According to HSE06 with spin–orbit coupling, holes in the valence band of monoclinic BaAg₂SiSe₂S₂ [C2] has a thermopower S with 1e+18 carriers/cm³ at 900 K of 526 μV/K, a thermopower S with 1e+19 carriers/cm³ at 900 K of 330 μV/K and a thermopower S with 1e+20 carriers/cm³ at 900 K of 151 μV/K.
At the r2SCAN with spin–orbit coupling level, holes in the valence band of rhombohedral Sb₂Te₂Se [R3m] (remark: The undoped crystal's own electrons and holes change the coefficient by 10 μV/K or more up to 10¹⁸ per cm³ at 300 K, up to 10¹⁹ at 600 K and up to 10²⁰ at 900 K, and the second set's often at heavier doping and lower temperature too. Those values hang on the gap, and on giving electrons and holes the same relaxation time. r2SCAN usually makes a gap too narrow. HSE06 gives these bands a gap of 0.28 eV) shows a thermopower S with 1e+18 carriers/cm³ at 900 K of 19 μV/K, a thermopower S with 1e+19 carriers/cm³ at 900 K of 92 μV/K, a thermopower S with 1e+20 carriers/cm³ at 900 K of 238 μV/K and a thermopower S with 1e+21 carriers/cm³ at 900 K of 110 μV/K.
According to r2SCAN meta-GGA, rhombohedral K₂Ca(CO₃)₂ [R3̄m] has an εs of 7.
According to r2SCAN meta-GGA, monoclinic Rb₃Sn₂(SO₄)₂Cl₃ [C2/m] has a F_vib(50 K) of 61 meV atom⁻¹, a F_vib(100 K) of 56 meV atom⁻¹, a F_vib(200 K) of 36 meV atom⁻¹, a F_vib(298 K) of 8 meV atom⁻¹, a F_vib(600 K) of -115 meV atom⁻¹ and a F_vib(1000 K) of -333 meV atom⁻¹.
At the r2SCAN and HSE06 level, orthorhombic NaEuGeO₄ [Pnma] shows a frequency of the strongest IR mode of 626 cm-1, a maximum IR mode intensity of 741 km/mol, a total infrared intensity of 4493 km/mol and a maximum polar-mode LO frequency ωLO of 831 cm-1.
According to HSE06 with spin–orbit coupling, electrons in InSb2S4Cl [C2/m] has a thermopower S with 1e+18 carriers/cm³ at 900 K of -616 μV/K, a thermopower S with 1e+19 carriers/cm³ at 900 K of -418 μV/K, a thermopower S with 1e+20 carriers/cm³ at 900 K of -220 μV/K and a thermopower S with 1e+21 carriers/cm³ at 900 K of -59 μV/K.
At the r2SCAN meta-GGA level, orthorhombic YNbRh₂Bi₂ [Pmn2₁] shows an rms atomic displacement of yttrium per Cartesian direction at 0 K of 0.037 Å, an rms atomic displacement of niobium per Cartesian direction at 0 K of 0.035 Å, an rms atomic displacement of rhodium per Cartesian direction at 0 K of 0.035 Å and an rms atomic displacement of bismuth per Cartesian direction at 0 K of 0.030 Å.
At the r2SCAN meta-GGA level, rhombohedral Sc₂Zr₅O₁₃ [R3] shows a F_vib(50 K) of 68 meV atom⁻¹, a F_vib(100 K) of 67 meV atom⁻¹, a F_vib(200 K) of 60 meV atom⁻¹, a F_vib(298 K) of 45 meV atom⁻¹, a F_vib(600 K) of -36 meV atom⁻¹ and a F_vib(1000 K) of -198 meV atom⁻¹.
At the r2SCAN meta-GGA level, chalcopyrite AgInSe₂ [I4̄2d] shows an electron-phonon contribution to the band gap temperature coefficient at room temperature (fixed lattice) of 0.12 meV/K, a band gap ZPR at fixed lattice parameters of -25 meV and a fixed-lattice el-ph ΔEg(300 K) including ZPR of 22 meV.
According to r2SCAN meta-GGA, trigonal Mn₂Fe(CN)₆ [P3̄1m] has an E_above_hull of 191 meV atom⁻¹, an E_coh per atom of 5.70 eV per atom and a ρ_calc of 2.68 g/cc.
At the r2SCAN+rVV10 level, Rb2PtAs2 [Cmcm] shows a r.m.s. amplitude of vibration of arsenic parallel to the a axis at 298 K of 0.136 Å, a u_rms(As) along b at 298 K of 0.143 Å and a root-mean-square displacement of arsenic along the c axis at 298 K of 0.134 Å.
At the HSE06 with spin–orbit coupling level, holes in IrSbS4 [C2/m] shows a thermopower S with 1e+18 carriers/cm³ at 900 K of 799 μV/K, a thermopower S with 1e+19 carriers/cm³ at 900 K of 601 μV/K, a thermopower S with 1e+20 carriers/cm³ at 900 K of 403 μV/K and a thermopower S with 1e+21 carriers/cm³ at 900 K of 209 μV/K.
At the r2SCAN meta-GGA level, monoclinic InGa₂AlO₆ [C2/c] shows a calculated Eg^dir of 2.79 eV.
According to r2SCAN+rVV10 and r2SCAN, Ba3As4 [Fdd2] has an elastic stiffness C11 of 60.1 GPa, an elastic stiffness C12 of 26.3 GPa, an elastic stiffness C13 of 20.8 GPa, an elastic stiffness C22 of 59.1 GPa, an elastic stiffness C23 of 25.6 GPa and an elastic stiffness C33 of 70.7 GPa.
According to r2SCAN meta-GGA, orthorhombic La₂SnO₅ [Pnma] has an E_above_hull of 54 meV atom⁻¹, an E_coh per atom of 6.20 eV per atom, a ρ_calc of 6.39 g/cc and a DFT+SOC formation energy of -3.029 eV per atom.
At the r2SCAN meta-GGA level, orthorhombic SrZnO₂ [Pna2₁] shows a longitudinal piezoelectric e constant maximised over direction of 1.38 C/m2, a max. longitudinal piezo coefficient d of 49.5 pC/N, a highest piezoelectric d constant for shear deformation of 75.7 pC/N, an absolute value of the hydrostatic piezoelectric charge coefficient of 1.2 pC/N, a maximum longitudinal g coefficient of 245 mV m/N and a largest squared thickness coupling factor of 16.0 %.
At the r2SCAN with spin–orbit coupling level, n-type carriers in tetragonal SiO₂ [I4̄2d] shows a thermopower S with 1e+18 carriers/cm³ at room temperature of -416 μV/K, a thermopower S with 1e+19 carriers/cm³ at room temperature of -225 μV/K and a thermopower S with 1e+20 carriers/cm³ at room temperature of -75 μV/K.
According to r2SCAN meta-GGA, half-Heusler HfPdSn (remark: signs depend on the cell's orientation) has a piezoelectric strain coefficient d14 of 1.7 pC/N.
According to r2SCAN meta-GGA, monoclinic CoAl₂Si₂ [C2/m] has an average vibrational frequency of the cobalt atoms of 232 cm-1, an average vibrational frequency of the aluminum atoms of 256 cm-1 and an average vibrational frequency of the silicon atoms of 293 cm-1.
According to r2SCAN with spin–orbit coupling, electrons in CaH4P2O8 [P-1] has a thermopower S with 1e+18 carriers/cm³ at 900 K of -551 μV/K, a thermopower S with 1e+19 carriers/cm³ at 900 K of -354 μV/K and a thermopower S with 1e+20 carriers/cm³ at 900 K of -170 μV/K.
At the r2SCAN meta-GGA level, trigonal Li₃CeSb₂ [P3̄m1] shows an rms atomic displacement of lithium per Cartesian direction at 298 K of 0.147 Å, an rms atomic displacement of cerium per Cartesian direction at 298 K of 0.089 Å and an rms atomic displacement of antimony per Cartesian direction at 298 K of 0.093 Å.
At the r2SCAN meta-GGA level, CaScRuO6 [P-31c] shows a F_vib(50 K) of 65 meV atom⁻¹, a F_vib(100 K) of 63 meV atom⁻¹, a F_vib(200 K) of 54 meV atom⁻¹, a F_vib(298 K) of 37 meV atom⁻¹, a F_vib(600 K) of -50 meV atom⁻¹ and a F_vib(1000 K) of -222 meV atom⁻¹.
According to HSE06 with spin–orbit coupling, holes in the valence band of trigonal GaSiTe₃ [P3̄1m] has a thermopower S with 1e+18 carriers/cm³ at 600 K of 238 μV/K, a thermopower S with 1e+19 carriers/cm³ at 600 K of 320 μV/K, a thermopower S with 1e+20 carriers/cm³ at 600 K of 182 μV/K and a thermopower S with 1e+21 carriers/cm³ at 600 K of 103 μV/K.
At the r2SCAN meta-GGA level, NiAs-type RhTe shows a maximum phonon frequency of 214 cm-1, a mean vibrational frequency of 121 cm-1, an equivalent Debye temperature for the first phonon frequency moment of 232 K, a largest phonon DOS gap of 0 cm-1, a ZPE of 22.5 meV atom⁻¹ and a constant-volume specific heat capacity at 298 K of 0.210 kJ/(kg K).